Simulation summary

Compound  Symmetry  Functional  Remark  Transverse speed of sound in a polycrystal [km/s]  Elastic Debye temperature [K]
ordered Mg$_{0.4}$Cd$_{0.4}$Zn$_{0.2}$S  Imm2  PBEsol  -  2.333  276.2
ordered Ge$_{0.4}$Sn$_{0.6}$  Imma  PBEsol  -  2.152  230.0
AgAuBa$_{2}$O$_{4}$  C2/m  HSE06  -  1.802  231.3
ordered TaAs$_{0.5}$P$_{1.5}$  P1  r²SCAN  -  3.629  469.1
Al$_{3}$Cu$_{6}$Mo$_{2}$Ta  Cmmm  MACE-MPA-0 (machine-learned potential)  -  2.578  363.5
Zn3Ga3Sb2AsS3  Cm  PBEsol  -  2.612  304.4
ordered Cd$_{0.25}$Hg$_{0.5}$Zn$_{0.25}$Te$_{0.75}$S$_{0.25}$  Cm  MACE-MPA-0 (machine-learned potential)  -  1.537  160.8
Na2ZnSiSe2S2  C2  HSE06  doubtful: it relaxed to a cell whose proportions differ from the given one's by over 8%  1.977  228.7
ordered AgIn$_{0.5}$Al$_{0.5}$SSe  C2  PBEsol  -  1.797  209.9
Fe3Al2Pb  P-3m1  PBEsol  -  3.016  426.0
BaSr3Mg2Sb4  Cm  PBEsol  -  2.039  207.8
CdCu$_{2}$GeSSe$_{2}$Te  Cm  PBEsol  -  2.072  243.5